r2SCAN+rVV10 run on InSnAs (space group Imm2, No. 44) finished: shear elastic modulus = 27 GPa, elastic modulus = 68 GPa
r2SCAN run on CuIn3P2S2 (space group P-4m2, No. 115) finished: V/N = 23.5 A^3/atom
HSEsol run on zinc-blende CdTe (space group F-43m) finished: magnetization M = 0.00 μ_B/atom
r2SCAN+rVV10 run on Ag3SbSe2S2 (space group C2, No. 5) finished: ΔEf = -0.14 eV atom⁻¹
optB86b-vdW run on Tb3ThC2 (space group R-3m, No. 166) finished: V/N = 22.9 A^3/atom
r2SCAN+rVV10 run on K2S2 (space group P-62m, No. 189) finished: V/N = 29.8 A^3/atom
r2SCAN+rVV10 run on Ba3In4Bi4 (space group Immm) finished: ΔEf = -0.65 eV atom⁻¹
r2SCAN run on ScAlO3 (space group Pm-3m, No. 221) finished: clamped-ion permittivity ε∞ computed with the r2SCAN functional = 5.81
AFQMC on cohesion (against r2SCAN) run on MgB2O4 (space group C2/c) finished: AFQMC correction to the cohesive energy = -0.05 eV atom⁻¹
HSE06 run on KZnSb (space group P6_3/mmc, No. 194) finished: calculated min. direct gap = 1.33 eV
HSE06 with spin-orbit coupling run on BaCu3S3 (space group Pm-3n, No. 223) finished: calculated band gap = 0.00 eV
r2SCAN run on Zr2RhAu3 (space group P4mm, No. 99) finished: bulk modulus B = 169 GPa